Computed values

According to WC, the (11-20) surface of Si2CGe (space group R3m) (5.2 Å film) has a N(E) within ~0.2 eV of E$_F$ of 0.323 states/eV per atom.
At the r2SCAN level, the (100) surface of ε-Ag3Sn (space group Pmmn) (9.6 Å film) shows a N(E) within ~0.2 eV of E$_F$ of 0.266 states/eV per atom.
At the PBE level, a (110)-oriented film of BeFeNiSi (ca. 8 Å thick) (remark: doubtful: a missing or small moment may come from starting with too little spin, or none) shows a N(E) within ~0.2 eV of E$_F$ of 0.679 states/eV per atom.
At the r2SCAN level, TiNbO$_4$(100) surface (space group I-4m2) (3.9 Å thick) shows a N(E) within ~0.2 eV of E$_F$ of 0.371 states/eV per atom.